Compound; System; Theory; Remark; Core-level Al 2p3/2 binding-energy shift (relative to the substrate's own line) [eV]
bare alpha-Al2O3 (0001); "surface Al atom (bonded to 3 O, and to Cl of the adsorbate; 0.5 Å above the adsorbate-free surface's top heavy atom) beside reacted GeCl4 (split into Cl3Ge (on Al and O) and Cl (on Al)), coverage 0.73 per nm²"; HSE06 ΔSCF on r2SCAN+rVV10 geometries; "its lab check passed, but had no case like this; other products may be lower"; -0.80